Computed values

Within RPBE ΔSCF on r²SCAN+rVV10 geometries, a Mg atom (in C5H5Mg; bonded to 5 C, and to 3 N of the surface) of the adsorbed product of the step N-H* + MgCp2 → N-Mg(C5H5)* + CpH on NH-terminated TiN(111) (1 ML of NH on the sites of the next N layer) (areal coverage of 1.08 per square nanometer) (remark: its lab check passed, but had no case like this; an idealized termination; its calibration, in a metal, may not carry over; the product may have lower forms) is found to have a BE(Mg 2p3/2) relative to the Fermi edge with single-line experimental calibration of 50.39 eV.
A surface Mg atom (bonded to 5 O, and to N of the adsorbate; 0.1 Å above the adsorbate-free surface's top heavy atom; one of 2 alike) beside intact adsorbed SiH2(NEt2)2 on clean MgO(100) slab (areal coverage of 0.57 per square nanometer) was studied in r²SCAN ΔSCF on r²SCAN+rVV10 geometries (remark: its lab check passed, but had no case like this; its calibration, in a metal, may not carry over), where its Mg 2p3/2 BE (vs. E_vac of the adsorbate-free surface, one-point calibration to experiment) equals 53.72 eV.